Sr<sub>2</sub>HfSe<sub>4</sub> [#55]; r2SCAN+D3(BJ); calculated band gap 1.42 eV
Ga<sub>2</sub>InNAs<sub>2</sub> [#44]; r²SCAN; maximum zone-centre phonon frequency ω<sub>max</sub> of the modelled cell 595.4 cm^-1
Au<sub>3</sub>InSnBi [#146], sheared by +5.4% between the [11-20] and [1-100] axes; PET-OMAD-S (machine-learned potential) (remark: without LO-TO splitting); highest-frequency Γ mode without LO–TO splitting 153 cm^-1
VMoNi10 [P-1]; HSE06; mean atomic volume 10.9 Å^3/atom
ordered Mg<sub>0.75</sub>Cd<sub>0.25</sub>Te [#215], ε = -1.5% along [111], all other strain components zero; WC; total energy per atom referenced to zero strain 1.476 meV per atom; uniaxial stress σ (positive in tension) -0.925 GPa
Mo2IrNi [Cmmm]; HSE06 (remark: doubtful: it includes the strain energy of another functional's geometry); ΔH<sub>f</sub> -0.07 eV per atom
K2AlH5 [P4/mmm]; GW (G₀W₀@HSE06); calculated band gap 5.07 eV
LaAu4 [I4/mmm]; PET-OMAD-S (machine-learned potential); ΔH<sub>f</sub> -0.49 eV per atom
Ba<sub>2</sub>RuAlO<sub>6</sub> [#225]; WC (remark: not the ground state); net magnetic moment μ 0.28 Bohr magnetons per atom
BaMgSF<sub>2</sub> [#99]; PET-MAD-S 1.6 (machine-learned potential) (remark: without LO-TO splitting); highest-frequency Γ mode without LO–TO splitting 336 cm^-1
V<sub>4</sub>ZnAlC<sub>2</sub> [#187]; r²SCAN; phonon contribution to the basal-plane electrical resistivity at 300 K 38.84 micro-ohm cm; phonon-limited electrical resistivity ρ<sub>c</sub> at 300 K 91.82 micro-ohm cm; electron mean free path at 300 K 3.871 nm
HgPb<sub>2</sub>Br<sub>4</sub> [#12]; PBEsol; bulk modulus B 10 GPa
Mg3VO4 [P2/c], -2.4% biaxial strain in the (100) plane; PET-OMat-S (machine-learned potential); mean atomic volume 9.6 Å^3/atom
Na<sub>2</sub>CdSnSe<sub>4</sub> [#82], at the lattice parameters of Na<sub>2</sub>CdSnS<sub>4</sub>; PBEsol (remark: without LO-TO splitting); highest-frequency Γ mode without LO–TO splitting 268 cm^-1
TiNb2Al9 [P-3m1]; PBEsol; ΔH<sub>f</sub> -0.31 eV per atom
AgTaWMo [#35]; PBEsol; density of electronic states g(E) within roughly 0.2 eV on either side of the Fermi level 0.777 states/eV per atom; average Fermi velocity 4.594 10⁵ m/s; Voigt–Reuss–Hill shear modulus 53.54 GPa; Young's modulus (Voigt–Reuss–Hill average) 148.7 GPa; direction-averaged Drude plasma frequency 6.068 eV; direction-averaged resistivity scaling figure of merit (ρ<sub>0λ</sub>) 7.911 10⁻¹⁶ Ω m²